Calculated properties

Within HSE06 hybrid DFT, V_{O}-In_{Hf} in monoclinic HfO₂ in P2₁/c (oxygen site having 3 hafnium neighbours, mean distance 2.08 Å, excess of spin-up over spin-down worth 1 μB at charge +2 and 0 μB at charge +1) is found to have a total mass-weighted distortion ΔQ (+2/+1) of 3.19 amu^½ Å and a max. atomic displacement, +2/+1 of 0.26 Å.
A Hᵢ center in beta-Si₃N₄ in P6₃/m (overall spin moment 1 μB when the defect charge is 0, 0 μB when it is -1, metastable arrangement when it is -1) was studied in HSE06 hybrid DFT (remark: one charge is never the lowest (negative U)), where its total mass-weighted distortion ΔQ (0/-1) equals 2.89 amu^½ Å and its max. atomic displacement, 0/-1 equals 0.75 Å.
Within r2SCAN meta-GGA, a F_{C} center in 4H-SiC (k configuration on the C sublattice, M(q = +1) = 0 μ_B, M(q = 0) = 1 μ_B) is found to have a total mass-weighted distortion ΔQ (+1/0) of 1.92 amu^½ Å and a max. atomic displacement, +1/0 of 0.29 Å.